Simulation summary

[DFT-r2SCAN] Cu₂In₂MgS₅ (712̄) surface (space group Cm, monoclinic): surface energy = 0.57 J/m²
[Boltzmann equation in r²SCAN, with Al's mass set to 69.7] AlGa₃N₄ (space group Pmn2₁, orthorhombic), temperature: 300, mass of: Al, mass: 69.7: share of the lattice thermal conductivity that is tunnelling between modes at 300 K by the Boltzmann equation in r2SCAN, with one element's mass changed = 0.00 %, share of the heat-carrying phonons' scattering that is by four-phonon collisions at 300 K by the Boltzmann equation in r2SCAN, with one element's mass changed = 5.0 %, free path beyond which half of the heat is carried at 300 K by the Boltzmann equation in r2SCAN, with one element's mass changed = 385.2 nm, lattice thermal conductivity along a at 300 K by the Boltzmann equation in r2SCAN, with one element's mass changed = 200.56 W/(m K), lattice thermal conductivity along b at 300 K by the Boltzmann equation in r2SCAN, with one element's mass changed = 197.02 W/(m K), lattice thermal conductivity along c at 300 K by the Boltzmann equation in r2SCAN, with one element's mass changed = 203.28 W/(m K)
[DFT-r2SCAN] Bi2Sn3Te6 (space group R-3m): electron-phonon coupling λ with 0.05 electrons per atom in r2SCAN = 0.68, logarithmic mean energy of the phonons that couple with 0.05 electrons per atom in r2SCAN = 5.2 meV, superconducting temperature by anisotropic theory with 0.05 electrons per atom in r2SCAN = 2.3 K, superconducting temperature with 0.05 electrons per atom in r2SCAN = 1.9 K
[r²SCAN+rVV10] Al₃BC₃ (space group P6₃/mmc, hexagonal): density = 2.68 g/cm³, energy above competing phases = 6 meV/atom, cohesive energy = 6.02 eV/atom [experimental value: Al3BC3 (phase not stated): density = 2.58 g/cm³ (ceramic)]
[r²SCAN+U] MgFeBr4 (space group R-3m): formation energy = -1.28 eV per atom
[revTPSS] Pt₃SiY (space group P4mm, tetragonal): volume = 17.4 Å³ per atom
[MPB, on r²SCAN+rVV10 with the gap of HSE06] Ba₃Bi₂N₂Sr₃ (space group P6₃/mmc, hexagonal): shortest wavelength at which a waveguide's dispersion is anomalous = 1164 nm
[DFT-r2SCAN] Li2MgZrO4 (space group I-4m2), (100) surface: ionization potential = 5.46 eV